First-principles data

In2GaAlP3Sb in Cm, +2% (001) biaxial strain
functional: hybrid DFT (HSE06)
calculated E$_g$^dir: 0.961 eV
energy relative to the unstrained structure: 6.260 meV/atom
average in-plane stress (σ$_{xx}$ + σ$_{yy}$)/2 (tensile > 0): 1.966 GPa

In2AlP2As in P3m1, +1% biaxial strain in the (0001) plane, other dimensions held
functional: DFT (PBEsol)
calculated E$_g$^dir: 0.841 eV

BeMgGe$_2$P$_4$ in I$\bar{4}$, No. 82
functional: MS0
calculated E$_g$^dir: 1.877 eV

Ga$_4$C$_3$ in R$\bar{3}$m, No. 166, +1.6% biaxial strain in the (0001) plane, other dimensions held
functional: EV93
calculated E$_g$^dir: 1.098 eV